Calculations on Heusler Ru2VSi with DFT-r2SCAN yield a formation energy of -0.64 eV per atom.
Calculations on NaSr6NiTi2O12 [R32, No. 155] with DFT-r2SCAN yield a formation energy of -2.87 eV per atom.